- tetragonal RbF2 (space group No. 139), +3% uniaxial strain along [100]: AM05 theoretical VBM–CBM gap 0.00 eV